First-principles data

According to r2SCAN, F on O's site in amorphous In-Ga-Zn oxide (In:Ga:Zn = 10:1:1) (remark: a learned potential made the glass; not checked against measurements) has an RMS deviation of the O vacancy filling reaction energy from its site average (source ½F2, q = +2 unfilled and +1 filled, electron chemical potential at the CBM) of 0.34 eV. At the HSE06 (relaxed in HSE06) level, one Cl atom replacing one O atom in amorphous In-Ga-Zn oxide (In:Ga:Zn atomic ratio 3:1:1) (remark: a learned potential made the glass; not checked against measurements) shows an RMS deviation of the O vacancy filling reaction energy from its site average (source ½Cl2, q = 0 unfilled and +1 filled, electron chemical potential at the CBM) of 0.55 eV and an RMS deviation of the O vacancy filling reaction energy from its site average (source ½Cl2, q = +2 unfilled and +1 filled, electron chemical potential at the CBM) of 0.64 eV. According to HSE06 (relaxed in HSE06), one Cl atom replacing one O atom in amorphous Ga-Zn oxide (Ga:Zn atomic ratio 1:2) (remark: a learned potential made the glass; not checked against measurements) has an RMS deviation of the O vacancy filling reaction energy from its site average (source ½Cl2, q = 0 unfilled and +1 filled, electron chemical potential at the CBM) of 0.14 eV and an RMS deviation of the O vacancy filling reaction energy from its site average (source ½Cl2, q = +2 unfilled and +1 filled, electron chemical potential at the CBM) of 0.38 eV. At the HSE06 level, one Cl atom replacing one O atom in amorphous In-Zn oxide (In:Zn atomic ratio 2:1) (remark: a learned potential made the glass; not checked against measurements) shows an RMS deviation of the O vacancy filling reaction energy from its site average (source ½Cl2, q = +2 unfilled and +1 filled, electron chemical potential at the CBM) of 1.12 eV.